Computed values

crystal	space group	system	theory	remark	result
amorphous InGaO_x (In/Ga = 1/2)	-	O atom (neighbours Ga at 1.91 Å (which has 4 O), Ga at 2.04 Å (5 O), In at 2.20 Å (6 O); 3.63 Å from the defect) at interstitial H (charge -1; as H on metal; nearest metals Ga at 1.7 Å, In at 2.1 Å, Ga at 2.5 Å, Ga at 3.1 Å and Ga at 3.4 Å)	r²SCAN ΔSCF	not checked against measurements; a learned potential made the glass; usually not the lowest form at this charge; without the cell's charged background, about 0.2 eV higher per unit of positive charge	O 1s binding energy relative to the average for oxygen in the defect-free film -0.86 eV
amorphous In-Zn oxide (In:Zn = 2:1)	-	O atom (neighbours In at 2.04 Å (which has 4 O), In at 2.10 Å (5 O), In at 2.34 Å (5 O), In at 2.47 Å (6 O); 2.39 Å from the defect) at an O vacancy (charge +2; the missing O was bonded to 3 In and 1 Zn; nearest metals In at 2.3 Å, In at 2.3 Å, In at 2.6 Å, Zn at 2.7 Å and In at 3.3 Å)	r²SCAN ΔSCF	not checked against measurements; a learned potential made the glass; includes a lasting rearrangement of the glass; without the cell's charged background, about 0.2 eV higher per unit of positive charge	O 1s binding energy relative to the average for oxygen in the defect-free film 0.39 eV
β-Si3N4	P63/m	Hf on Si's site next to interstitial O, charge -2, atom: O with 1 Si at 1.63 Å and 1 Hf at 2.05 Å, part of the defect	PBEsol ΔSCF on r²SCAN geometries	such values missed their lab check	O 1s core-level binding energy shift relative to substitutional O on the N site in charge state +1 -5.16 eV
amorphous In-Ga oxide (In:Ga = 1:5)	-	O atom (neighbours Ga at 1.86 Å (which has 4 O), Ga at 1.92 Å (3 O), Ga at 1.98 Å (5 O); 2.4 Å from the defect) at an O vacancy (charge 0; the missing O was bonded to 1 In and 2 Ga; nearest metals In at 1.4 Å, Ga at 1.5 Å, Ga at 2.5 Å, In at 3.4 Å and Ga at 3.6 Å)	r²SCAN ΔSCF	not checked against measurements; a learned potential made the glass	O 1s binding energy relative to the average for oxygen in the defect-free film 0.09 eV
a-InGaZnO (In:Ga:Zn = 2:1:2)	-	O atom (neighbours Ga at 1.92 Å (which has 5 O), Zn at 2.03 Å (4 O), In at 2.19 Å (4 O), In at 2.27 Å (6 O); 2.66 Å from the defect) at an O vacancy holding two H (charge 0; as two H on metals; the missing O was bonded to 1 In, 1 Ga and 1 Zn; nearest metals Ga at 1.7 Å, Zn at 2.1 Å, In at 2.2 Å, Zn at 3.4 Å and Ga at 3.5 Å)	LAK ΔSCF on r²SCAN geometries	not checked against measurements; a learned potential made the glass	O 1s binding energy relative to the average for oxygen in the defect-free film 0.31 eV
amorphous Ga-Zn oxide (Ga:Zn = 5:1)	-	O atom (neighbours Ga at 1.84 Å (which has 4 O), Ga at 1.98 Å (4 O), Ga at 2.12 Å (5 O), Ga at 2.25 Å (5 O); 2.4 Å from the defect) at an O vacancy holding two H (charge 0; as two H on metals; the missing O was bonded to 3 Ga; nearest metals Ga at 1.7 Å, Ga at 1.9 Å, Ga at 2.1 Å, Zn at 2.9 Å and Ga at 3.0 Å)	r²SCAN ΔSCF	not checked against measurements; a learned potential made the glass	O 1s binding energy relative to the average for oxygen in the defect-free film -0.62 eV
bare h-La<sub>2</sub>O<sub>3</sub>(0001)	-	O atom (in CHO2; bonded to C, and to La of the surface; accepting an H bond from O) of reacted HCOOH (split into CHO2 (on La) and H (on O)), adsorbate coverage of 0.83 per nm²	HSE06 ΔSCF on r²SCAN+rVV10 geometries	its lab check passed, but had no case like this; the substrate's O line converged slowly; other products may be lower; a little less sure, as it converged slowly	XPS chemical shift of O 1s from the substrate component 3.30 eV
amorphous In-Ga-Zn oxide (In:Ga:Zn = 1:3:6)	-	O atom (of a hydroxyl; neighbours Ga at 1.92 Å (which has 4 O), Zn at 2.05 Å (4 O), Zn at 2.16 Å (4 O); H at 1.005 Å; 1.01 Å from the defect) at an O vacancy holding two H (charge +2; as one H on metal and a hydroxyl; the missing O was bonded to 4 Zn; nearest metals Zn at 1.8 Å, Zn at 2.1 Å, Zn at 2.7 Å, Zn at 2.9 Å and Ga at 3.5 Å)	HSE06 ΔSCF on r²SCAN geometries	a learned potential made the glass; without the cell's charged background, about 0.2 eV higher per unit of positive charge	O 1s binding energy relative to the average for oxygen in the defect-free film 2.10 eV